Calculated properties

At the r2SCAN, calibrated level, Fe2Ga (I4/mmm) (element: Fe) shows an isomer shift of ⁵⁷Fe of 0.24 mm/s.